Simulation summary

Ir(cyclo[C(CH2)CHCHCHCH])(chd) adsorbed on Ir(211), chd: 1,3-cyclohexadiene | rev-vdW-DF2 (remark: this method missed its lab check; a pose with a barely broken bond is lower; some starts fell apart, so it may be short-lived) | formation energy E_f with respect to solid iridium and gaseous CH4 and H2: 8.30 eV
nitrogen-on-oxygen substitutional defect in InGaZnO4 (amorphous, low density, 5.24 g/cm³), at an O site originally bonded to Ga at 1.81 Å, Ga at 1.85 Å, Zn at 2.01 Å, Fermi level at the conduction band minimum, against ½N2 and ½O2 | HISS (remark: a learned potential made the glass; not checked against measurements, and a related check on crystals missed; a single hole may be bound too weakly; one site in one model; may include the glass's own relaxation) | charged-state formation energy (q = 0): 4.67 eV
NbCl2 adsorbed on the (10-12) facet of NbSi2 with Si as the terminating layer | optB88-vdW//rev-vdW-DF2 (remark: the same calculation in rev-vdW-DF2 missed its lab check; the surface itself rearranges) | formation energy E_f with respect to solid niobium and gaseous HCl and H2: -3.33 eV
SiCl2CH3 adsorbate on Mo(110) | rev-vdW-DF2 (remark: this method missed its lab check; some starts fell apart, so it may be short-lived) | formation energy (gas-phase reference states: CH4, SiH4, HCl, H2): -3.48 eV
Ti(CH3NCH2)(N(CH3)2)3 adsorbed on Al-terminated γ-TiAl(110) | optB88-vdW//rev-vdW-DF2 (remark: the same calculation in rev-vdW-DF2 missed its lab check) | ΔE_form (ref. Ti(s), CH4(g), NH3(g), H2(g)): 4.02 eV
atomic O adsorbed on Mo/N-terminated β-Mo2N(001) | RPBE//rev-vdW-DF2 (remark: the same calculation in rev-vdW-DF2 missed its lab check) | formation energy (reference species: H2O(g), H2(g)): -0.46 eV
SiH3SiH2SiH2 surface species on the mixed Ni–Si termination of NiSi(111) with cyclopentadienyl (Cp) preadsorbed at an areal density of 1.9 nm⁻², 1.54 nm² cell | optB88-vdW//rev-vdW-DF2 (remark: the same calculation in rev-vdW-DF2 missed its lab check on clean surfaces) | formation energy (reference species: SiH4(g), H2(g)): -1.24 eV
cyclic C(CH2CH3)(O)CHCCHCH adsorbed on the Rh(211) surface | optB88-vdW//rev-vdW-DF2 (remark: the same calculation in rev-vdW-DF2 missed its lab check) | reaction energy to form it from the gases CH4, H2O and H2: 6.28 eV
an O vacancy near the interface of orthorhombic Hf0.5Zr0.5O2(100) on amorphous SiO2, 5.9 Å into the orthorhombic Hf0.5Zr0.5O2 from interface 1, at a site bonded to 1 Hf + 2 Zr, Fermi level at the VBM of orthorhombic Hf0.5Zr0.5O2, against O2 molecules | r²SCAN (remark: one site in one model; not checked against measurements) | ΔH_f (q = +2): 0.56 eV | ΔH_f (q = +1): 3.38 eV | ΔH_f (q = 0): 6.71 eV | ΔH_f (q = -1): 10.92 eV | ΔH_f (q = -2): 15.26 eV
PO adsorbate on Co(0001) | optB88-vdW//rev-vdW-DF2 (remark: the same calculation in rev-vdW-DF2 missed its lab check) | reaction energy to form it from the gases H2O, PH3 and H2: -1.52 eV
substitutional nitrogen impurity (N_O) in an amorphous oxide of In and Zn in the atomic ratio 1:2, at an O site originally bonded to Zn at 1.93 Å, Zn at 2.07 Å, Zn at 2.07 Å, Zn at 2.15 Å, Zn at 2.16 Å, Fermi level at the conduction band minimum, against ½N2 and ½O2 | HISS (remark: a learned potential made the glass; not checked against measurements, and a related check on crystals missed; a single hole may be bound too weakly; one site in one model) | charged-state formation energy (q = 0): 4.71 eV
cyclic CH(O)CHCHCHCH adsorbed on the W(110) surface | RPBE//rev-vdW-DF2 (remark: the same calculation in rev-vdW-DF2 missed its lab check) | reaction energy to form it from the gases H2O, CH4 and H2: 5.41 eV
N on O's site in amorphous In-Ga-Zn oxide (In:Ga:Zn = 1:3:2), at an O site originally bonded to Ga at 1.84 Å, Ga at 1.85 Å, Zn at 1.99 Å, Fermi level at the conduction band minimum, against ½N2 and ½O2 | HSE06 (remark: a learned potential made the glass; not checked against measurements, and a related check on crystals missed; a single hole may be bound too weakly; one site in one model) | charged-state formation energy (q = 0): 4.53 eV
N_O defect in a-In-Ga-Zn-O with a cation ratio of In:Ga:Zn = 4:1:1, at an O site originally bonded to In at 2.04 Å, In at 2.09 Å, In at 2.12 Å, Fermi level at the conduction band minimum, against ½N2 and ½O2 | HSE06 (relaxed in HSE06) (remark: a learned potential made the glass; not checked against measurements, and a related check on crystals missed; one site in one model) | charged-state formation energy (q = 0): 4.59 eV | charged-state formation energy (q = -1): 4.44 eV
Ta(N(CH3)2)3(NH) adsorbed on N-terminated ε-TaN(10-11) | RPBE//rev-vdW-DF2 (remark: the same calculation in rev-vdW-DF2 missed its lab check) | ΔE_form (ref. Ta(s), CH4(g), NH3(g), H2(g)): 3.89 eV
O interstitial in amorphous Ga-Zn-O (Ga:Zn = 1:2), at a site where it rests at charge 0 as a peroxide ion, with O bonded to Zn at 1.97 Å, Zn at 2.04 Å, Zn at 2.20 Å, and O bonded to Zn at 2.01 Å, Ga at 2.20 Å, Zn at 2.50 Å, Fermi level at the conduction band minimum, against ½O2 | HSE06 (remark: a learned potential made the glass; not checked against measurements, and a related check on crystals missed; one site in one model; includes a lasting rearrangement of the glass) | charged-state formation energy (q = -2): -1.42 eV